Computed values

## otherwise H-covered Ge(001)-2×1, reaction F* + H* → HF(g) (recombinative desorption) at neighbouring atoms of two dimers in one row (Ge-F and Ge-H), 2.56 nm² cell
r2SCAN+rVV10 results
ZPE correction to Ea: -0.09 eV
zero-point vibrational contribution to the energy of reaction to the separated products: -0.02 eV

## α-cristobalite SiO2(101) with 4.9 single silanols per nm², reaction Y-O-H* + Ti(OMe)4 → Y-O-Ti(OMe)3* + MeOH (next cycle's ligand exchange; following O-H* + YCp3 → O-Y(C5H5)2* + CpH and then O-Y(C5H5)2* + H2O → O-Y(C5H5)(OH)* + CpH and then O-Y(C5H5)(OH)* + H2O → O-Y(OH)2* + CpH; the grafted Y is bonded to three O and one OH of the surface), 1.63 nm² cell
r2SCAN+rVV10 results
remark: a surface group had already gained or lost an atom, unlike in the equation; the reference surface relaxed to a lower form; the starting fragment isn't quite the equation's
change in zero-point energy from the adsorbed initial state to the transition state: -0.09 eV
ΔZPE (separated reactants → transition state): -0.01 eV
ZPE correction to the pre-reaction adsorption energy: 0.07 eV
ZPE correction to the reaction energy from separated reactants to separated products: 0.04 eV